Calculated properties

[detailed balance with unit sticking on optB88-vdW//rev-vdW-DF2] C2H4 on Al/Cu-terminated θ-CuAl2(101) (remark: the same calculation in rev-vdW-DF2 missed its lab check on binding energies): log10 of the desorption rate constant in s⁻¹ at 200 °C = 10.9, log10 of the desorption rate constant in s⁻¹ at 300 °C = 11.8, log10 of the desorption rate constant in s⁻¹ at 400 °C = 12.5
[detailed balance with unit sticking on optB88-vdW//rev-vdW-DF2] CH3F adsorbed on Co/Si-terminated CoSi2(110) (remark: the same calculation in rev-vdW-DF2 missed its lab check on binding energies): log10 of the desorption rate constant in s⁻¹ at 200 °C = 11.5, log10 of the desorption rate constant in s⁻¹ at 300 °C = 11.9, log10 of the desorption rate constant in s⁻¹ at 400 °C = 12.2
[detailed balance with unit sticking on RPBE//rev-vdW-DF2] adsorbed O2 on Rh(100) (remark: the same calculation in rev-vdW-DF2 missed its lab check on binding energies): log10 of the desorption rate constant in s⁻¹ at 200 °C = 3.4, log10 of the desorption rate constant in s⁻¹ at 300 °C = 5.7, log10 of the desorption rate constant in s⁻¹ at 400 °C = 7.2
[detailed balance with unit sticking on RPBE//rev-vdW-DF2] AlCp adsorbed on Al-terminated D023-ZrAl3(110) (remark: the same calculation in rev-vdW-DF2 missed its lab check on binding energies): log10 of the desorption rate constant in s⁻¹ at 200 °C = 4.3, log10 of the desorption rate constant in s⁻¹ at 300 °C = 6.3, log10 of the desorption rate constant in s⁻¹ at 400 °C = 7.7
[detailed balance with unit sticking on rev-vdW-DF2] Al(N(CH3)2)2(EtCp) adsorbed on Al-terminated Ni2Al3(10-11) (remark: this method missed its lab check on binding energies; an adsorbate's ring lies on the surface, and has nearly left its metal): log10 of the desorption rate constant in s⁻¹ at 200 °C = -13.9, log10 of the desorption rate constant in s⁻¹ at 300 °C = -7.6, log10 of the desorption rate constant in s⁻¹ at 400 °C = -3.2
[detailed balance with unit sticking on RPBE//rev-vdW-DF2] Ni(Me-amd)2 adsorbed on Al-terminated NiAl(100), Me-amd: N,N'-dimethylacetamidinate (remark: the same calculation in rev-vdW-DF2 missed its lab check on binding energies; some starts fell apart, so it may be short-lived): log10 of the desorption rate constant in s⁻¹ at 200 °C = -15.0, log10 of the desorption rate constant in s⁻¹ at 300 °C = -8.3, log10 of the desorption rate constant in s⁻¹ at 400 °C = -3.6
[detailed balance with unit sticking on rev-vdW-DF2] CO2 on the (001) face of Al/Cu-terminated η2-CuAl in the b < c < a setting (remark: this method missed its lab check on binding energies): log10 of the desorption rate constant in s⁻¹ at 200 °C = 0.3, log10 of the desorption rate constant in s⁻¹ at 300 °C = 3.1, log10 of the desorption rate constant in s⁻¹ at 400 °C = 5.1
[detailed balance with unit sticking on optB88-vdW//rev-vdW-DF2] NiCl2 on a NiSi(010) surface terminated by both Ni and Si atoms (indexed with b < a < c) (remark: the same calculation in rev-vdW-DF2 missed its lab check on binding energies; some starts fell apart, so it may be short-lived): log10 of the desorption rate constant in s⁻¹ at 200 °C = -21.6, log10 of the desorption rate constant in s⁻¹ at 300 °C = -14.9, log10 of the desorption rate constant in s⁻¹ at 400 °C = -10.2
[detailed balance with unit sticking on RPBE//rev-vdW-DF2] dmbd adsorbed on Al/Ru-terminated RuAl(110), dmbd: 2,3-dimethylbutadiene (remark: the same calculation in rev-vdW-DF2 missed its lab check on binding energies): log10 of the desorption rate constant in s⁻¹ at 200 °C = 10.7, log10 of the desorption rate constant in s⁻¹ at 300 °C = 12.0, log10 of the desorption rate constant in s⁻¹ at 400 °C = 12.9